Calculated properties

CsMnOsO6 (space group P-31m, #162) by r²SCAN -> volume 16.7 Å³ per atom
BeSnPAs (space group Cc) by HSE06 (remark: without LO-TO splitting) -> top optical phonon 574 cm⁻¹
Ti5Mo (space group P6/mmm) by HSE06 (remark: doubtful: it includes the strain energy of another functional's geometry) -> energy of formation 0.08 eV per atom
Ga2In5As2Sb5 (space group R3m, #160), at 1.5 GPa by r²SCAN -> lattice constant a 4.419 Å, lattice constant c 75.96 Å, density 5.708 g/cm³, mean distance to the nearest neighbour 2.653 Å, shortest distance from Sb to its first shell of neighbours 2.630 Å, longest distance from Sb to its first shell of neighbours 2.819 Å
Pt5S8Se2 (space group P-3m1, #164), ε_[1-100] = +3%, uniaxial by HSE06+D3 -> mean transverse strain -1.802 %
BaCdTiSe4 (space group P2_1/m, #11), at the lattice parameters of BaSrTiSe4 by PBEsol (remark: doubtful: a control may not isolate what it is meant to, or may not be quite as described) -> computed band gap 1.11 eV
BaLaCuS2Se (space group Cmcm, #63), +3% isotropic strain within the (100) plane by HSE06 -> computed band gap 2.01 eV
Cu5Co7 (space group P3m1, #156) by PBEsol -> net moment 0.95 μB per atom
VNbMoRu3 (space group P4mm, #99) by optB88-vdW -> density of states within about 0.2 eV of the Fermi level 1.004 states/eV per atom
K2CuCoH6 (space group P-3m1, #164) by MACE-MPA-0 (machine-learned potential) -> energy of formation -0.25 eV per atom
TiIr4In3 (space group I4/mmm, #139) by r²SCAN-L -> density of states within about 0.2 eV of the Fermi level 0.342 states/eV per atom
Co5Al3 (space group P3m1, #156) by HSE06 -> net moment 1.12 μB per atom